Computed values

1. cyclo[C(C(C)(CH3))CHCHC(CO)CHCH]_ad → cyclo[C(C(C)(CH2))CHCHC(CO)CHCH]_ad + H_ad on the (10-11) surface of Ru: harmonic transition-state theory on r2SCAN+rVV10//rev-vdW-DF2 (remark: the same calculation in rev-vdW-DF2 missed its lab check on barriers) log10 of the forward rate constant in s⁻¹ (200 °C) 7.4, log10 of the forward rate constant in s⁻¹ (300 °C) 8.4, log10 of the forward rate constant in s⁻¹ (400 °C) 9.1, log10 of the backward rate constant in s⁻¹ (300 °C, per site at unit coverages) 3.4
2. gas-phase protolysis IrCp(CO)2 + CH3OH → Ir(CH3O)(CO)2 + CpH: r2SCAN-D4//ωB97X-D3(BJ) (remark: the same calculation in ωB97M-V missed its lab check on activation energies; the saddle lies below the separated products) activation enthalpy at 298 K (from separated reactants, singlet path) 61.5 kJ/mol
3. zinc-blende SiGe, vanadium interstitial, ordered alloy, total magnetic moment 2 μB for q = +1 and 1 μB for q = 0, metastable configuration for q = +1: HSE (remark: a lower electronic state was found; the spin is unsure; such values missed their lab check) emission width at 0 K (hole capture at charge 0) 0.10 eV
4. LaPd2As2 [I4/mmm], cell and coordinates from the r²SCAN meta-GGA: PBEsol + Boltzmann transport with a constant mean free path (remark: not checked against measurements) transverse orbital magnetoresistance Δρ/ρ (averaged over three axes, with field times mean free path at 100 T nm) 1.0 %, transverse orbital magnetoresistance Δρ/ρ (averaged over three axes, with field times mean free path at 1000 T nm) 25 %, longitudinal orbital magnetoresistance Δρ/ρ (averaged over three axes, with field times mean free path at 100 T nm) 0.63 %, longitudinal orbital magnetoresistance Δρ/ρ (averaged over three axes, with field times mean free path at 1000 T nm) 14 %
5. the reaction CH3C(CH)OH* → CH3C(C)OH* + H* on Rh(111): rev-vdW-DF2 C-H distance in the transition state (breaking bond) 1.49 Å, magnitude of the transition state's imaginary frequency (rigid slab) 699 cm-1, net Bader charge on the adsorbate in the transition state -0.11 e, zero-point correction to the forward barrier -0.12 eV
6. 4H-SiC [P63mc], Al on Si's site next to interstitial O, 4H polytype, charge -1, Cs symmetry, atom: the defect's O, with 1 C, 1 Si and 1 Al as neighbours: r²SCAN single-atom (Einstein) wavenumber (stiffest axis, with all other atoms held) 1059 cm-1, single-atom (Einstein) wavenumber (middle axis, with all other atoms held) 495 cm-1, single-atom (Einstein) wavenumber (softest axis, with all other atoms held) 217 cm-1
7. wurtzite Al0.67Sc0.33N with Ge on 12.5% of the cation sites and compensating vacancies on 4.17% of the cation sites, stress-free, one quasi-random Al24Sc16Ge6N48 cell: r2SCAN+rVV10 effective coordination number of N 3.6, mean bond length of N 1.938 Å
8. the aqueous cleavage of the Si-O bond of Si(OSiH3)F2-OSiH3 (a cluster model of SiO2) by F⁻, 3 further explicit waters, etchant at 1 mol/L, associative path: DLPNO-CCSD(T)/CBS//B3LYP-D4 plus ωB97M-V/SMD solvation (remark: this method missed its lab check) Gibbs energy of the reactant complex relative to the separated reactants (25 °C) 22.1 kJ/mol, Gibbs energy of the first intermediate relative to the separated reactants (adduct, 25 °C) -4.1 kJ/mol, Gibbs energy of the second transition state relative to the separated reactants (Si-O forms, 25 °C) 22.0 kJ/mol, Gibbs energy of the second intermediate relative to the separated reactants (adduct, 25 °C) 20.2 kJ/mol, Gibbs energy of the third transition state relative to the separated reactants (3 H transfers, 25 °C) 70.3 kJ/mol, Gibbs energy of the third intermediate relative to the separated reactants (adduct, 25 °C) 44.7 kJ/mol
9. a-Si4O5N2, one H2O molecule, at one cell's limiting aperture, a ring window of 8 Si, 3 N and 5 O atoms, centered 2.07 Å from the closest atom of the undeformed glass, nearest contact H–O 1.73 Å: transition-state theory on r2SCAN+rVV10 (remark: not checked against measurements; a learned potential made the glass; for the intact gas, which may also react with the glass; a lower path may be missing; uncertain by an order of magnitude or more; a real film may be far more permeable) log10 of the permeability in mol/(m s Pa) (that cell's, dilute gas, 200 °C) -26.9, log10 of the permeability in mol/(m s Pa) (that cell's, dilute gas, 400 °C) -23.7, log10 of the permeability in mol/(m s Pa) (that cell's, dilute gas, 900 °C) -20.2
10. TiSi2 [Fddd], Ni at the Si position: PBEsol on r2SCAN geometries (remark: not checked against measurements) solution energy (against bulk Ni and bulk Si) 1.34 eV
11. a-HfO2 (6.7 OH/nm²), reaction O-[C4H12NSi]* + HfCl4 → O-HfCl3* + [C4H12NSi]Cl at a full inhibitor layer of bis(dimethylamino)dimethylsilane (bound by SiMe2(NMe2)2 + H* → SiC4H12N* + C2H7N; 1.7 per nm²), less one molecule per cell,, 1.19 nm² supercell: r2SCAN+rVV10 (remark: not checked against measurements; from a constrained structure, not a true saddle; one patch of a glass that a learned potential made; other bonds change too) transition-state energy (relative to the separated reactants) -0.32 eV, activation barrier (from the adsorbed state) 1.83 eV
12. 180° DW on (10-10) in wurtzite-type Al0.870La0.130N, zigzag inversion domain boundary (IDB*), single random configuration of 216 sites: r2SCAN+rVV10 lattice constant a (of a single domain) 3.215 Å, lattice constant c (of a single domain) 5.148 Å
13. bare (111)-oriented copper surface, surface Cu atom (bonded to 9 Cu, and to C and Fe of the adsorbate; level with the adsorbate-free surface's top heavy atom; one of 2 alike) beside reacted Fe(CO)5 (split into C4FeO4 (on Cu) and CO (on Cu)), adsorbed at a surface density of 1.14 × 10¹⁴ per cm²: RPBE ΔSCF on r2SCAN+rVV10 geometries (remark: its lab check passed, but had no case like this; other products may be lower) core-level Cu 2p3/2 binding energy (from the Fermi level, calibrated to one measured line) 932.96 eV, core-level Cu 2p3/2 binding-energy shift (relative to the substrate's own line) 0.15 eV
14. gas-phase dissociative electron attachment e⁻ + Mo(NtBu)2H → Mo(NtBu)2⁻ + H: r2SCAN-D4//ωB97X-D3(BJ) (remark: not checked against measurements) thermochemical threshold energy at 0 K 1.82 eV
15. low-density amorphous structure of InGaZnO4 at 5.24 grams per cubic centimetre, O atom (bonded to 2 In and 1 Zn; 3.12 Å from the defect) at interstitial H (charge -1; as a hydroxyl; nearest metals Zn at 2.4 Å, In at 2.6 Å, In at 3.0 Å, Ga at 3.2 Å and Ga at 3.2 Å): r²SCAN (remark: such values missed their lab check; a learned potential made the glass; metals trap two of the electrons, and in HSE06 such forms are almost never as stable as charge +1; includes a lasting rearrangement of the glass) quadrupole coupling C_Q of ¹⁷O 4.37 MHz, field-gradient asymmetry η 0.55
16. AlN(0001) with three NH2 and one NH3 per four surface Al atoms, tricarbonyl(trimethylenemethane)ruthenium adsorbed, 1.00 nm² supercell: transition-state theory on optB88-vdW//r2SCAN+rVV10 (remark: not checked against measurements; the polar slab has an unscreened field) Arrhenius activation energy of molecular desorption (250 °C) 0.52 eV, log10 of the rate constant of molecular desorption in s⁻¹ (150 °C) 10.7, log10 of the rate constant of molecular desorption in s⁻¹ (250 °C) 11.9, log10 of the rate constant of molecular desorption in s⁻¹ (350 °C) 12.7